Calculated properties

- TiMn2B6 in R-3m: DFT (LDA) (remark: doubtful: it includes the strain energy of another functional's geometry) ΔE_mix vs. P6/mmm MnB2 and P6/mmm TiB2 48.44 meV per atom
- Ge in Cmcm, (001) surface, 13.2 Å film, hydrogen-capped: HSE06@PBE (remark: doubtful: the k-points may have missed a band edge, or a crossing of bands) computed minimum direct band gap 0.911 eV
- Zn4SeS3 in P-43m, neutral V_S center, supercell of 32 atoms: DFT-r2SCAN average nearest-neighbor outward relaxation at the defect site -0.297 Å, largest host-atom relaxation distance 0.298 Å
- Hf6CoNi3Si6 in Cm: SevenNet-l3i5 (machine-learned potential) transverse acoustic velocity vT in polycrystalline form 2.550 km s⁻¹, θD from elastic constants 343.3 K
- CdSnI3Br in Cm: rev-vdW-DF2 E_f -0.88 eV/atom
- ZrSnSe4 in C2/m: PBE+D3(BJ) unit-cell parameter a 13.59 Å, b-axis length 3.769 Å, unit-cell parameter c 6.693 Å
- NiNbO4 in P2/c, (001) face, 9.9 Å thin film: DFT-r2SCAN highest spin magnetic moment among all atomic sites 0.855 μ_B
- Sn2SSe3 in P3m1, neutral S-on-Sn antisite (next to 6 Se), 24-atom cell: PBE+D3(BJ) average nearest-neighbor outward relaxation at the defect site -0.102 Å, largest host-atom relaxation distance 0.109 Å
- GeSc2SeTe3 in Imm2: DFT-PBE E_f -0.88 eV/atom
- cinnabar (mercury sulfide) in P3_221, (10-10) face, 11.9 Å thin film: SCAN ionization energy 6.17 eV; vs experimental value: HgS (phase not stated): ionisation energy 5.9 eV (photoelectric threshold)
- LuNaSSe in I41md, neutral Na-on-Lu antisite, 32-atom cell: PBE+D3 (remark: doubtful: the moment doesn't fit the electron count, so bands are partly filled on this k-mesh) total spin moment per cell 0.921 μ_B, highest spin magnetic moment among all atomic sites 0.176 μ_B
- WMoS3Se in P3m1, neutral S vacancy (site 3 of 6), 36-atom cell: HSE06@PBE computed energy separation between the highest filled and lowest empty states 0.633 eV
- Al2GaP2As in P3m1, (11-20) face, 7.8 Å thin film: DFT-PBEsol γ_surf 0.86 J/m2
- NiAl (nickel monoaluminide), (110) surface slab, thickness ~14 Å, Ge replacing the outermost Al atoms: vdW-DF-C09 DOS within ~0.2 eV of EF 0.431 states/eV per atom
- GaAlP2 in R3m, neutral Ga_i center, 28-atom simulation cell, with respect to the elemental phases: DFT (LDA) (remark: doubtful: it includes the strain energy of another functional's geometry) E_form 2.94 eV
- Sn4As3 in R-3m, (10-11) face, 10.6 Å thin film: DFT-r2SCAN (remark: doubtful: it includes the strain energy of another functional's geometry) γ_surf 0.49 J/m2
- Si2CGe in P3m1, (11-20) face, 10.4 Å thin film: DFT-PBE workfunction 4.31 eV
- ZrAsBr, S_Br center in a sheet, 1/12 substitution: DFT (LDA) unit-cell parameter a 3.713 Å, geometric thickness (center to center of the outermost atoms) 3.270 Å, average of the 3 shortest interatomic distances from the doping site 2.539 Å, relative change in area per atom -1.213 %
- 3R-NbSe2 in R3m, sheet, 4 layers: PBE+D3(BJ) DOS within ~0.2 eV of EF 0.876 states/eV per atom
- IrCo2 in C2/c, (001) face, 4.2 Å thin film: DFT-PBE total magnetic moment per atom 1.46 μB per atom
- InGaSe2 in P6_3mc: PBE+D3(BJ) softest optical mode frequency at q = 0 (negative if unstable) 17.74 cm⁻¹
- CsCl-type MgRh in Pm-3m, (110) face, 11.0 Å thin film: DFT-PBE avg. NN distance rNN 2.674 Å, separation of the film's two opposite outermost atomic planes 8.939 Å, shortest nearest-neighbor distance 2.635 Å
- Pt2Ga3 in P-3m1: PET-OMAD-S (machine-learned potential) E_f -0.60 eV/atom
- NbWTe4 in P-6m2, neutral Cu_i center, supercell of 24 atoms: rev-vdW-DF2 largest host-atom relaxation distance 0.158 Å
- TaNbO5 in Cm, (010) surface, 5.8 Å film: DFT-PBEsol ionization energy 6.20 eV
- AuCuSn2 in Pnnm: DFT-PBEsol E_f -0.15 eV/atom
- NbHfV2O8 in C222: MACE-MPA-0 (machine-learned potential) mean atomic volume 12.9 Å^3/atom
- half-Heusler lanthanum platinum bismuthide, neutral B_i center, supercell of 24 atoms: DFT-r2SCAN largest host-atom relaxation distance 0.141 Å
- Be3Mg in P-6m2: DFT-PBE DOS within ~0.4 eV of EF 0.156 states/eV per atom
- ZrTiN2 in R-3m, (11-20) surface, 9.3 Å film: DFT-PBE (remark: doubtful: it includes the strain energy of another functional's geometry) γ_surf 2.50 J/m2
- CdZnO2 in P-4m2, neutral V_Zn center, 32-atom simulation cell, with respect to the elemental phases: revPBE+D3(BJ) (remark: doubtful: it includes the strain energy of another functional's geometry) E_form 5.64 eV
- Fe3Cu in Pm-3m: DFT-PBEsol density ρ 8.829 g/cm3, avg. NN distance rNN 2.486 Å, unit-cell parameter a 3.516 Å, average distance from Fe to its 12 nearest neighbors 2.486 Å, average distance from Cu to its 12 nearest neighbors 2.486 Å